Task: estimate the r²SCAN+rVV10 result for the reaction Si-O + HF → Si-F + H-O of one molecule with one Si-O bond in amorphous-phase Na<sub>2</sub>Si<sub>2</sub>O<sub>5</sub> (at one 1.57 Å bond picked for a low transition state, with the attacked Si bonded to 4 O, and the leaving O to 1 Si and 3 Na at angles of 94°, 99° and 127° to the bond, in the product) (remark: a learned potential made the glass; other bonds change too; the attacked bond doesn't fully break).
Answer: leaving-group distance d(Si–O_lg) at the attacked Si 1.67 angstrom, Si···F separation of the attacked centre and the guest molecule's F 1.74 angstrom, separation of the migrating hydrogen from the molecule-derived fluorine 2.32 angstrom and distance d(O–H) between the leaving and transferred atoms 1.00 angstrom

Task: estimate the r²SCAN+rVV10 result for the reaction Si-O + NH3 → Si-NH2 + H-O of one molecule with one Si-O bond in amorphous-phase Y<sub>2</sub>Si<sub>2</sub>O<sub>7</sub> (at one 1.61 Å bond picked for a low transition state, with the attacked Si bonded to 4 O, and the leaving O to 1 Si and 2 Y at angles of 120° and 130° to the bond, at the transition state) (remark: a learned potential made the glass; other bonds change too; the attacked bond doesn't fully break; a higher saddle may lie on the way).
Answer: leaving-group distance d(Si–O_lg) at the attacked Si 1.73 angstrom, Si···N separation of the attacked centre and the guest molecule's N 2.29 angstrom, separation of the migrating hydrogen from the molecule-derived nitrogen 2.09 angstrom and distance d(O–H) between the leaving and transferred atoms 0.98 angstrom

Task: estimate the r²SCAN+rVV10 result for the reaction Si-O + NH3 → Si-NH2 + H-O of one molecule with one Si-O bond in amorphous-phase CaMgSi<sub>2</sub>O<sub>6</sub> (product end of the path, representative 1.68 Å Si–O bond, Si with 4 O, departing O with 2 Si and 1 Ca at 89° and 124° to the bond) (remark: a learned potential made the glass; other bonds change too).
Answer: leaving-group distance d(Si–O_lg) at the attacked Si 3.37 angstrom, Si···N separation of the attacked centre and the guest molecule's N 1.77 angstrom, separation of the migrating hydrogen from the molecule-derived nitrogen 2.40 angstrom and distance d(O–H) between the leaving and transferred atoms 0.97 angstrom

Q: What does r²SCAN+rVV10 give for the reaction Si-O + HBr → Si-Br + H-O of one molecule with one Si-O bond in methylated silica glass (SiCOH) with three Si atoms per methyl group (simulation cell Si<sub>30</sub>C<sub>10</sub>O<sub>55</sub>H<sub>30</sub>) (initial state with the molecule beside one typical 1.63 Å bond, which joins the target Si (neighbors: 3 O, 1 C) to the leaving O (neighbors: 2 Si, bond angle 144°)) (remark: the glass is a bond-switching model)?
A: The leaving-group distance d(Si–O_lg) at the attacked Si is 1.63 angstrom, the Si···Br separation of the attacked centre and the guest molecule's Br is 3.64 angstrom, the separation of the migrating hydrogen from the molecule-derived bromine is 1.43 angstrom and the distance d(O–H) between the leaving and transferred atoms is 3.39 angstrom.

Task: estimate the r²SCAN+rVV10 result for the reaction Si-O + H2S → Si-SH + H-O of one molecule with one Si-O bond in amorphous SiOCN containing 11 atomic percent hydrogen (modeled as Si<sub>40</sub>O<sub>40</sub>N<sub>18</sub>C<sub>10</sub>H<sub>14</sub>) (at one 1.66 Å bond picked as typical, with the attacked Si bonded to 2 O, 1 N and 1 C, and the leaving O to 2 Si at an angle of 120° to the bond, at the transition state) (remark: the glass is a bond-switching model; the attacked bond doesn't fully break).
Answer: leaving-group distance d(Si–O_lg) at the attacked Si 1.80 angstrom, Si···S separation of the attacked centre and the guest molecule's S 2.68 angstrom, separation of the migrating hydrogen from the molecule-derived sulfur 2.01 angstrom and distance d(O–H) between the leaving and transferred atoms 1.03 angstrom